DFT results

Sc5AsSe5 (C2/m), (101) slab
functional: r²SCAN
workfunction: 3.62 eV

AlCdON (Pca21)
functional: r²SCAN
r2SCAN λ_ep at 0.05 e⁻/atom doping: 0.374
ω_log (r2SCAN, electron doping of 0.05 e/atom): 19.8 meV
r2SCAN superconducting transition temperature from anisotropic theory with 0.05 added electrons per atom: 0.6 K
r2SCAN superconducting T_c for n-type doping of 0.05 electrons/atom: 0.5 K

CdGe2O5 (P-1)
functional: r²SCAN
mass density: 6.24 g/cm3
E_hull (compound itself excluded from the hull): 7 meV/atom
cohesive energy E_c: 4.58 eV atom⁻¹

Mg3Hg2Se5 (I-4m2)
functional: strained cells' stresses (r²SCAN+rVV10)
AMSET input longitudinal modulus: 72 GPa

ReSc3B7 (Cmcm)
functional: r²SCAN
average volume per atom: 10.3 Å³/atom

CdCu2GeSe2S2 (C2)
functional: HSE
calculated direct gap E_g^dir: 1.23 eV

AuSrAs (P63/mmc)
functional: r²SCAN
current spin polarization (I_maj − I_min)/(I_maj + I_min): 0.00 %
lowest intraband plasma frequency over all polarization directions: 0.43 eV
maximum plasma frequency over all directions: 1.50 eV
ρ_0λ: 236.9 10⁻¹⁶ Ω m²
resistivity–mean free path product along the most favorable axis: 169.8 10⁻¹⁶ Ω m²
r.m.s. velocity on the Fermi surface: 6.94 10⁵ m/s

Ag2ZnSiSe4 (Pc)
functional: r²SCAN
average volume per atom: 24.2 Å³/atom